Computed values

Pca2_1 HfO2 (011) slab in vacuum (12 cation layers), polar axis c, with 1 × (OH⁻ added on the positive face and H⁺ added on the negative face) per 37 Å² cell / r2SCAN+rVV10 (remark: not checked against measurements; the bare film is only metastable; sensitive to the arrangement of H) / ionization energy shift with respect to the bare film (referenced to the bulk band edge, average of both faces) 0.39 eV
elementary step Co(CH2CHCH2)(CO)* → Co(CH2CHCH2)* + CO* on CoSi2(110) with mixed Co/Si termination / optB88-vdW//rev-vdW-DF2 (remark: the same calculation in rev-vdW-DF2 missed its lab check) / activation energy (Ea) relative to the adsorbed reactant state 0.21 eV
Si0.5Ge0.5(100)-(2×1), with one Cl on each dimer atom, etch step (*Ge)(*Si)(*SiCl)GeCl + H(g) → (*Ge)(*Si)GeHCl + *SiCl• (H• breaking the Ge-Si dimer bond, from the Ge side), at a site with one Ge that starts bonded to Cl at 2.16, Si at 2.41, Si at 2.47 and Ge at 2.44 Å, whose 2.47 Å bond breaks, 1.22 nm² cell / HSE06-D3(BJ)//r2SCAN+rVV10 with a ωB97M-V cluster correction (remark: not checked against measurements; one random arrangement of the alloy) / ΔE (separated reactants → product) -1.23 eV
molybdenum (Im-3m), ordered alloy formed by replacing 1 out of every 16 Mo atoms with Se, neutral Mo15Se cell of symmetry Pm-3m, in tension along [100], other stresses relaxed / DFT (r2SCAN) / relative change in volume ΔV/V0 under 13.3% tensile strain 4.5 % / relative change in volume ΔV/V0 under 15% tensile strain 4.7 % / relative change in volume ΔV/V0 under 17.5% tensile strain 4.1 %
α-cristobalite SiO2(101) surface with 4.9 single silanol groups per nm², band of the torsion of OH bonded to Si (one mode per cell) at the reacting site before the step Hf-O-H* + AlMe3 → Hf-O-AlMe2* + CH4 (earlier: HfCl4 binds at O-H and loses Cl as HCl, then H2O replaces the grafted group's Cl with OH, releasing HCl (three times)), 1.6 nm² cell / rev-vdW-DF2 (remark: such values missed their lab check in r2SCAN+rVV10) / harmonic vibrational wavenumber ν̃ 799 cm-1
HfZrO4 (Pc), Pt on Hf's site, polar orthorhombic phase, Hf and Zr in alternate (001) planes, charge -3, spin 1/2, about C1 symmetry / DD-PBE0 on HSE06 geometries (remark: this charge is never the stable one) / total spin population on the Hf atoms 0.01 electrons / total spin population on the O atoms 0.30 electrons / total spin population on the Pt atoms 0.66 electrons / total spin population on the Zr atoms 0.03 electrons
reaction Me-amd* → CH3CNCH3* + CH3N* on Al-terminated Ni2Al3(10-11), Me-amd: N,N'-dimethylacetamidinate / RPBE//rev-vdW-DF2 / activation energy (Ea) relative to the adsorbed reactant state 0.84 eV
diamond (carbon), substitutional magnesium impurity (Mg_C), neutral, 2 unpaired electrons, 1e20 defects/cm³ / HSE06 (partly with r2SCAN force constants) + T-matrix and Boltzmann transport (remark: the same calculation in r2SCAN missed its lab check; leaves out scattering by the defect's spin or reorientation; rough, as its spin state depends on the k-points; rough, as a distortion around the defect is nearly unstable) / average inverse relaxation time for phonon-defect scattering at 4 THz (force-constant change ΔK only) 940 ns⁻¹ / average inverse relaxation time for phonon-defect scattering at 6 THz (force-constant change ΔK only) 48 ns⁻¹ / average inverse relaxation time for phonon-defect scattering at 8 THz (force-constant change ΔK only) 64 ns⁻¹ / average inverse relaxation time for phonon-defect scattering at 12 THz (force-constant change ΔK only) 390 ns⁻¹ / average inverse relaxation time for phonon-defect scattering at 16 THz (force-constant change ΔK only) 250 ns⁻¹ / average inverse relaxation time for phonon-defect scattering at 24 THz (force-constant change ΔK only) 170 ns⁻¹
hexagonal lanthanum oxide (P-3m1), complex of an yttrium-on-lanthanum substitution and an yttrium-on-lanthanum substitution (Y_La–Y_La), charge +1, spin 1/2, about Cs symmetry, nucleus: La with 7 O at 2.37 to 2.71 Å, 4.34 Å from the atom with the most spin / DD-PBE0 on HSE06 geometries (remark: the isotropic part lacks core polarization) / isotropic part of the ¹³⁹La hyperfine tensor 8.48 MHz / anisotropic HF constant b of ¹³⁹La (defined by A∥ = a + 2b) 5.42 MHz
single Pb atom adsorbed on monolayer hexagonal BN / r2SCAN+rVV10 / adatom–N bond length (shortest) at the most stable site 2.76 Å / vertical distance above the outermost atom of the clean surface, at the minimum-energy site 2.91 Å / Bader charge q in the most favorable site 0.03 e / abs(μ_spin) on the adatom (Hirshfeld, lowest site) 1.70 Bohr magnetons
bare β-Ga2O3(010), N atom (bonded to 2 C and Hf, and to Ga of the surface; N-C 1.47 to 1.48 Å, N-Hf 2.52 Å, N-surface Ga 1.94 Å; one of 2 alike) of intact adsorbed Hf(NMe2)4, coverage 0.73 per nm² / PBEsol ΔSCF on r2SCAN+rVV10 geometries (remark: its lab check passed, but had no case like this; the surface is metastable, as it has a lower form; partly dissociated, with a bond stretched by over 18%; a bond of the surface opens) / BE(N 1s) relative to E_vac of the surface prior to adsorption (single-line experimental calibration) 404.58 eV
clean (110) face of GaSb, reaction SbH3(g) → SbH2* + H* (dissociative adsorption; SbH2 goes to the Ga atom and H to the Sb atom) at two bonded surface atoms (bare Ga and bare Sb), 1.58 nm² cell / ωB97M-V//r2SCAN+rVV10 (remark: not checked against measurements) / pre-reaction adsorption energy, negative when bound -0.68 eV / reaction energy ΔE, separated reactants → product -0.44 eV